Calculated properties

We ran r2SCAN ΔSCF on a Ga atom (neighbours O at 1.80, 1.85, 1.85 and 1.93 Å; nearest metal In at 2.92 Å; 2.48 Å from the defect) at an O vacancy (charge +2; the missing O was bonded to 1 In and 2 Ga; nearest metals Ga at 2.1 Å, In at 2.4 Å, Ga at 2.5 Å, Ga at 3.2 Å and Ga at 3.4 Å) in amorphous In-Ga-Zn oxide (In:Ga:Zn = 1:2:1) (remark: not checked against measurements; a learned potential made the glass; without the cell's charged background, about 0.2 eV higher per unit of positive charge) and found that its ΔEB(Ga 2p) with respect to the pristine-film Ga average is 0.47 eV.

We ran r2SCAN ΔSCF on a Ga atom (with a share of the trapped electrons; neighbours O at 1.92, 1.94 and 1.94 Å; nearest metal Zn at 2.48 Å; 3.1 Å from the defect) at interstitial H (charge -1; as a hydroxyl; nearest metals Ga at 2.4 Å, Ga at 2.5 Å, Zn at 2.8 Å, Ga at 2.9 Å and Ga at 3.1 Å) in amorphous InGaZnO4 (remark: not checked against measurements; a learned potential made the glass; metals trap two of the electrons, and in HSE06 such forms are almost never as stable as charge +1; without the cell's charged background, about 0.2 eV higher per unit of positive charge) and found that its ΔEB(Ga 2p) with respect to the pristine-film Ga average is -0.60 eV.

We ran r2SCAN ΔSCF on a Ga atom (neighbours O at 1.87, 1.90, 1.91, 1.98 and 2.05 Å; nearest metal Zn at 2.66 Å) in amorphous In-Ga-Zn oxide (In:Ga:Zn = 2:3:1) (defect-free, quenched sample 2) (remark: not checked against measurements; a learned potential made the glass) and found that its ΔEB(Ga 2p) with respect to the pristine-film Ga average is 0.22 eV.

We ran LAK ΔSCF on r2SCAN geometries on the nearest metal to an H on metal at an O vacancy holding one H (charge +1) in amorphous InGaZnO_x (In/Ga/Zn molar ratio 2/1/2) (remark: not checked against measurements; a learned potential made the glass; without the cell's charged background, about 0.2 eV higher per unit of positive charge) and found that its ΔEB(Ga 2p) relative to the Ga average in the defect-free film (mean of 6 sites where the atom is Ga) is 0.29 eV, its minimum Ga 2p core-level binding-energy shift over 6 Ga sites (relative to the Ga mean in the defect-free film) is 0.11 eV and its Eb(Ga 2p, highest of 6 Ga sites) − Eb(Ga 2p, defect-free film mean) is 0.40 eV.

When a Ga atom (with a share of the trapped electrons; neighbours O at 1.87, 1.94, 1.97 and 2.32 Å; nearest metal In at 2.78 Å; 1.45 Å from the defect) at an O vacancy (charge 0; the missing O was bonded to 2 In and 1 Ga; nearest metals Ga at 1.4 Å, In at 1.8 Å, In at 2.3 Å, Zn at 2.7 Å and Zn at 3.4 Å) in amorphous In-Ga-Zn oxide (In:Ga:Zn = 4:2:3) is calculated with LAK ΔSCF on r2SCAN geometries (remark: not checked against measurements; a learned potential made the glass), the ΔEB(Ga 2p) with respect to the pristine-film Ga average is -0.44 eV.

We ran PBEsol ΔSCF on r2SCAN geometries on Ga_In–C_O in bixbyite In2O3 in Ia-3 (charge +2, on the In site with 6 O at 2.13 to 2.23 Å, atom: Ga with 3 O at 1.87 to 1.89 Å and 1 C at 1.90 Å, part of the defect) (remark: such values missed their lab check, which had only other elements; less sure, as charge may have moved towards the hole) and found that its ΔEB(Ga 2p) relative to Ga_In (q = 0) is 0.81 eV.

When O_i–Sn_Ga in β-Ga2O3 in C2/m (charge -1, on the O site with 3 Ga at 1.84 to 1.94 Å and the Ga site with 6 O at 1.94 to 2.07 Å, atom: Ga with 5 O at 1.86 to 1.96 Å, 2.0 Å from the defect) is calculated with HSE06 ΔSCF on r2SCAN geometries (remark: such values missed their lab check, which had only other elements), the Ga 2p core-level shift relative to the same site in the perfect crystal is -0.68 eV and the Ga 2p BE shift referenced to the mean over Ga sites in the pristine host is -0.64 eV.

We ran r2SCAN ΔSCF on a Ga atom (with a share of the trapped electrons; neighbours O at 1.83, 1.89 and 1.90 Å; nearest metal Zn at 2.60 Å; 1.55 Å from the defect) at an O vacancy (charge 0; the missing O was bonded to 1 Ga and 2 Zn; nearest metals Ga at 1.6 Å, Zn at 1.6 Å, Zn at 1.7 Å, Zn at 3.2 Å and Ga at 3.3 Å) in amorphous Ga-Zn mixed oxide with a molar Ga-to-Zn ratio of 1:5 (remark: not checked against measurements; a learned potential made the glass) and found that its ΔEB(Ga 2p) with respect to the pristine-film Ga average is -0.20 eV.